Ir3NiLa2Si4 in P-4m2 | DFT-r2SCAN | sizes of spin moments (with spin-orbit coupling, Ni) 0.35 μB
Pt3VLa2Ge4 in P-4m2 | DFT-r2SCAN | sizes of spin moments (with spin-orbit coupling, V) 2.11 μB
PdCuTl2F6 in I4/mmm | r²SCAN+U | sizes of spin moments (with spin-orbit coupling, Cu) 0.75 μB | sizes of spin moments (with spin-orbit coupling, Pd) 1.33 μB
MoW2AlO8 in P2/c | r²SCAN+U | sizes of spin moments (with spin-orbit coupling, W) 0.37 μB | sizes of spin moments (with spin-orbit coupling, Mo) 1.66 μB
IrMnBaP2 in I-4m2 | DFT-r2SCAN | sizes of spin moments (with spin-orbit coupling, Mn) 2.96 μB
Ir2NiS4 in Fd-3m | DFT-r2SCAN | sizes of spin moments (with spin-orbit coupling, Ni) 0.83 μB
NpCoI6 in C2/m | r²SCAN+U+rVV10 | sizes of spin moments (with spin-orbit coupling, Co) 2.61 μB | sizes of spin moments (with spin-orbit coupling, Np) 2.99 μB
W2YbLiO8 in P2/c | DFT-r2SCAN | sizes of spin moments (with spin-orbit coupling, Yb) 0.86 μB
Ir3Rh2Fe4 in C2/m | DFT-r2SCAN | sizes of spin moments (with spin-orbit coupling, Fe) 3.14 μB
Pt14NiV in P4/mmm | DFT-r2SCAN | sizes of spin moments (with spin-orbit coupling, V) 1.04 μB | sizes of spin moments (with spin-orbit coupling, Ni) 1.07 μB
SnFe3Nb2 in P63/mmc | DFT-r2SCAN | sizes of spin moments (with spin-orbit coupling, Nb) 0.24 μB | sizes of spin moments (with spin-orbit coupling, Fe) 2.62 μB
NpAg2Tl2Se4 in C2/m | r²SCAN+rVV10 | sizes of spin moments (with spin-orbit coupling, Np) 2.94 μB
TcRa2F8 in C2/m | DFT-r2SCAN | sizes of spin moments (with spin-orbit coupling, Tc) 1.70 μB | net spin moment (with spin-orbit coupling) 2.99 μB per formula unit
CsTlFe2I8 in P-3 | r²SCAN+U+rVV10 | sizes of spin moments (with spin-orbit coupling, Fe) 3.80 μB
Ir3Co in P63/mmc | DFT-r2SCAN | sizes of spin moments (with spin-orbit coupling, Co) 2.14 μB | sizes of spin moments (with spin-orbit coupling, Ir) 0.48 μB | net spin moment (with spin-orbit coupling) 3.44 μB per formula unit
Np2NaF8 in C2/m | DFT-r2SCAN | sizes of spin moments (with spin-orbit coupling, Np) 2.88 μB | net spin moment (with spin-orbit coupling) 6.75 μB per formula unit